Relaxed structures from a DFT study of the etch step (*Ge)SiCl3 + Cl(g) → *Ge• + SiCl4(g) (Cl• breaking the last Si-Ge back bond, from the Si side) on Ge(111), with one H on each top Ge atom

They can include metastable forms and reference structures, such as a clean host or a free molecule. Learned potentials proposed many of the starting structures, and made any amorphous part.

A slab (Cl3Ge54H17Si), relaxed in r2SCAN+rVV10 with the first 27 atoms held:
75
Lattice="11.9997 0 0 -5.9999 10.3921 0 0 0 25" pbc="T T F"
H 0 0 6
H 4 0 6
H 8 0 6
H -2 3.464 6
H 2 3.464 6
H 6 3.464 6
H -4 6.928 6
H 0 6.928 6
H 4 6.928 6
Ge 0 0 7.541
Ge 4 0 7.541
Ge 8 0 7.541
Ge -2 3.464 7.541
Ge 2 3.464 7.541
Ge 6 3.464 7.541
Ge -4 6.928 7.541
Ge 0 6.928 7.541
Ge 4 6.928 7.541
Ge 0 2.309 8.358
Ge 4 2.309 8.358
Ge 8 2.309 8.358
Ge -2 5.773 8.358
Ge 2 5.773 8.358
Ge 6 5.773 8.358
Ge -4 9.237 8.358
Ge 0 9.237 8.358
Ge 4 9.237 8.358
Ge -0.001 2.31 10.794
Ge 4.002 2.312 10.789
Ge 8.005 2.309 10.794
Ge -1.998 5.769 10.794
Ge 2.001 5.772 10.799
Ge 6.003 5.772 10.799
Ge -4.001 9.234 10.789
Ge 0.005 9.234 10.789
Ge 4.002 9.236 10.799
Ge 2.004 1.152 11.591
Ge 6.002 1.152 11.591
Ge 10.003 1.152 11.62
Ge 0.004 4.616 11.619
Ge 4.003 4.617 11.622
Ge 8.004 4.616 11.62
Ge -1.996 8.082 11.591
Ge 2.004 8.08 11.621
Ge 6.003 8.08 11.622
Ge 2.008 1.149 14.019
Ge 6 1.149 14.019
Ge -1.995 8.085 14.019
Ge 10.005 1.151 14.062
Ge 0.005 4.616 14.062
Ge 4.005 4.599 14.07
Ge 8.005 4.615 14.063
Ge 1.99 8.088 14.07
Ge 6.02 8.087 14.07
Ge 0.019 0.011 14.837
Ge 7.992 0.012 14.835
Ge 1.999 3.441 14.835
Ge 6.014 3.441 14.836
Ge -1.993 3.459 14.843
Ge -3.973 6.927 14.836
Ge -0.014 6.928 14.836
Ge 4.005 6.924 14.831
Ge -1.994 10.389 14.81
H 0.072 0.042 16.373
H 7.944 0.043 16.372
H 1.998 3.379 16.372
H 6.018 3.378 16.373
H -1.991 3.459 16.385
H -3.916 6.953 16.372
H -0.066 6.954 16.372
H -1.992 10.388 16.351
Si 4.01 6.924 17.205
Cl 2.36 5.968 17.959
Cl 5.662 5.972 17.957
Cl 4.008 8.83 17.96

A slab (Cl3Ge54H17Si), relaxed in r2SCAN+rVV10 with the first 27 atoms held:
75
Lattice="11.9997 0 0 -5.9999 10.3921 0 0 0 25" pbc="T T F"
H 0 0 6
H 4 0 6
H 8 0 6
H -2 3.464 6
H 2 3.464 6
H 6 3.464 6
H -4 6.928 6
H 0 6.928 6
H 4 6.928 6
Ge 0 0 7.541
Ge 4 0 7.541
Ge 8 0 7.541
Ge -2 3.464 7.541
Ge 2 3.464 7.541
Ge 6 3.464 7.541
Ge -4 6.928 7.541
Ge 0 6.928 7.541
Ge 4 6.928 7.541
Ge 0 2.309 8.358
Ge 4 2.309 8.358
Ge 8 2.309 8.358
Ge -2 5.773 8.358
Ge 2 5.773 8.358
Ge 6 5.773 8.358
Ge -4 9.237 8.358
Ge 0 9.237 8.358
Ge 4 9.237 8.358
Ge 0.002 2.308 10.79
Ge 4.002 2.312 10.793
Ge 8.002 2.308 10.79
Ge -1.998 5.772 10.79
Ge 2.004 5.773 10.798
Ge 6 5.773 10.798
Ge -4.001 9.234 10.793
Ge 0.005 9.234 10.793
Ge 4.002 9.234 10.798
Ge 2.005 1.152 11.6
Ge 6.002 1.152 11.6
Ge 10.003 1.153 11.604
Ge 0.003 4.616 11.603
Ge 4.003 4.618 11.628
Ge 8.004 4.616 11.604
Ge -1.996 8.082 11.601
Ge 2.005 8.079 11.628
Ge 6.002 8.079 11.628
Ge 2.006 1.15 14.033
Ge 6.003 1.15 14.034
Ge 10.004 1.154 14.039
Ge 0.002 4.614 14.038
Ge 8.008 4.613 14.039
Ge -1.995 8.082 14.034
Ge 4.005 4.602 14.08
Ge 1.994 8.086 14.08
Ge 6.016 8.085 14.08
Ge 0.007 0.014 14.835
Ge 8.004 0.014 14.835
Ge 1.99 3.45 14.834
Ge 6.022 3.449 14.835
Ge -1.994 3.46 14.825
Ge -3.977 6.915 14.834
Ge -0.011 6.916 14.835
Ge -1.994 10.389 14.823
Ge 4.005 6.924 14.86
H 0.014 0.061 16.372
H 8.001 0.061 16.372
H 1.954 3.42 16.371
H 6.062 3.419 16.372
H -1.991 3.459 16.366
H -3.93 6.895 16.371
H -0.053 6.895 16.372
H -1.993 10.388 16.364
Si 4.007 6.923 17.254
Cl 4.009 5.021 18.019
Cl 2.36 7.874 18.019
Cl 5.654 7.875 18.02

A slab (Cl3Ge54H17Si), relaxed in r2SCAN+rVV10 with the first 27 atoms held:
75
Lattice="11.9997 0 0 -5.9999 10.3921 0 0 0 27.5" pbc="T T F"
H 0 0 6
H 4 0 6
H 8 0 6
H -2 3.464 6
H 2 3.464 6
H 6 3.464 6
H -4 6.928 6
H 0 6.928 6
H 4 6.928 6
Ge 0 0 7.541
Ge 4 0 7.541
Ge 8 0 7.541
Ge -2 3.464 7.541
Ge 2 3.464 7.541
Ge 6 3.464 7.541
Ge -4 6.928 7.541
Ge 0 6.928 7.541
Ge 4 6.928 7.541
Ge 0 2.309 8.358
Ge 4 2.309 8.358
Ge 8 2.309 8.358
Ge -2 5.773 8.358
Ge 2 5.773 8.358
Ge 6 5.773 8.358
Ge -4 9.237 8.358
Ge 0 9.237 8.358
Ge 4 9.237 8.358
Ge 0 2.309 10.794
Ge 4.002 2.312 10.789
Ge 8.005 2.309 10.794
Ge -1.998 5.769 10.794
Ge 2.002 5.772 10.799
Ge 6.003 5.772 10.8
Ge -4.001 9.235 10.789
Ge 0.006 9.235 10.789
Ge 4.002 9.236 10.8
Ge 2.005 1.152 11.592
Ge 6.002 1.152 11.591
Ge 10.003 1.152 11.619
Ge 0.004 4.616 11.619
Ge 4.004 4.618 11.621
Ge 8.004 4.616 11.619
Ge -1.996 8.082 11.59
Ge 2.004 8.08 11.621
Ge 6.003 8.08 11.622
Ge 2.008 1.149 14.02
Ge 6.001 1.149 14.019
Ge -1.995 8.085 14.019
Ge 10.005 1.151 14.062
Ge 0.007 4.616 14.062
Ge 4.006 4.599 14.071
Ge 8.006 4.615 14.062
Ge 1.99 8.089 14.07
Ge 6.02 8.088 14.071
Ge 0.019 0.011 14.837
Ge 7.992 0.012 14.835
Ge 2 3.441 14.836
Ge 6.014 3.441 14.836
Ge -1.992 3.46 14.842
Ge -3.972 6.927 14.836
Ge -0.014 6.928 14.835
Ge 4.005 6.925 14.831
Ge -1.994 10.388 14.811
H 0.072 0.042 16.374
H 7.945 0.043 16.372
H 1.998 3.38 16.372
H 6.02 3.378 16.373
H -1.989 3.459 16.384
H -3.914 6.953 16.372
H -0.065 6.954 16.372
H -1.991 10.387 16.352
Si 4.011 6.925 17.205
Cl 2.364 5.966 17.961
Cl 5.665 5.976 17.957
Cl 4.005 8.831 17.959

A slab (Cl4Ge54H17Si, net moment 1 μB), relaxed in r2SCAN+rVV10 with the first 27 atoms held:
76
Lattice="11.9997 0 0 -5.9999 10.3921 0 0 0 27.5" pbc="T T F"
H 0 0 6
H 4 0 6
H 8 0 6
H -2 3.464 6
H 2 3.464 6
H 6 3.464 6
H -4 6.928 6
H 0 6.928 6
H 4 6.928 6
Ge 0 0 7.541
Ge 4 0 7.541
Ge 8 0 7.541
Ge -2 3.464 7.541
Ge 2 3.464 7.541
Ge 6 3.464 7.541
Ge -4 6.928 7.541
Ge 0 6.928 7.541
Ge 4 6.928 7.541
Ge 0 2.309 8.358
Ge 4 2.309 8.358
Ge 8 2.309 8.358
Ge -2 5.773 8.358
Ge 2 5.773 8.358
Ge 6 5.773 8.358
Ge -4 9.237 8.358
Ge 0 9.237 8.358
Ge 4 9.237 8.358
Ge 0.003 2.308 10.794
Ge 4.006 2.311 10.789
Ge 8.01 2.308 10.793
Ge -1.993 5.766 10.794
Ge 2.007 5.77 10.799
Ge 6.006 5.77 10.798
Ge -3.998 9.232 10.788
Ge 0.011 9.231 10.788
Ge 4.006 9.234 10.799
Ge 2.005 1.152 11.597
Ge 6.001 1.152 11.596
Ge 10.003 1.153 11.627
Ge 0.005 4.618 11.629
Ge 4.004 4.618 11.632
Ge 8.003 4.617 11.628
Ge -1.997 8.083 11.595
Ge 2.004 8.08 11.631
Ge 6.003 8.08 11.63
Ge 2.012 1.147 14.023
Ge 6.005 1.149 14.021
Ge -1.991 8.081 14.02
Ge 10.009 1.149 14.069
Ge 0.014 4.616 14.071
Ge 4.011 4.609 14.079
Ge 8.009 4.614 14.069
Ge 2.005 8.082 14.077
Ge 6.016 8.082 14.076
Ge 0.022 0.007 14.842
Ge 7.991 0.009 14.841
Ge 2.007 3.44 14.843
Ge 6.012 3.441 14.842
Ge -3.974 6.93 14.843
Ge -0.009 6.933 14.842
Ge -1.992 10.387 14.815
Ge -1.99 3.46 14.852
Ge 4.011 6.927 14.869
H 0.077 0.045 16.375
H 7.936 0.051 16.374
H 2.001 3.371 16.377
H 6.026 3.373 16.375
H -1.988 3.457 16.391
H -3.908 6.957 16.376
H -0.072 6.963 16.376
H -1.988 10.384 16.354
Si 4.003 6.92 17.245
Cl 2.32 5.94 17.857
Cl 5.66 5.956 17.924
Cl 3.986 8.836 17.928
Cl 3.417 6.571 20.762
